At the r²SCAN level, CO₃Tl (#148) shows a number of electrons in occupied 6s states per Tl atom of 1.4, a Tl 6s-band center vs. VBM (occupied states) of -3.29 eV, a number of electrons in occupied 6p states per Tl atom of 0.6, a Tl 6p-band center vs. VBM (occupied states) of -4.62 eV, a number of electrons in occupied 2p states per C atom of 1.4 and a C 2p-band center vs. VBM (occupied states) of -6.06 eV.
According to r²SCAN, HfRe₂ (#194) has an imaginary dielectric function ε2 (interband only) at 0.5 eV of 76, an imaginary dielectric function ε2 (interband only) at 0.75 eV of 49, an imaginary dielectric function ε2 (interband only) at 1 eV of 37, an imaginary dielectric function ε2 (interband only) at 1.25 eV of 31, an imaginary dielectric function ε2 (interband only) at 1.5 eV of 35 and an imaginary dielectric function ε2 (interband only) at 2 eV of 37.
According to r2SCAN + SOC, Cl₂CsTl (#166) has a SOC-induced valence-band spin splitting of 0.00 meV, a coefficient α of the SOC-induced valence-band spin splitting of 0.00 eV Å, a spin-orbit-induced spin splitting in the conduction band of 0.00 meV and a linear spin-splitting coefficient of the conduction band of 0.00 eV Å.
According to r²SCAN, BaCu₂GaGe (#129) has a G of 28.6 GPa, a Young's modulus of 74.5 GPa, a Poisson's coefficient ν of 0.30, a crystal density of 6.72 g/cm3, a K of 61.9 GPa and an AU of 1.3.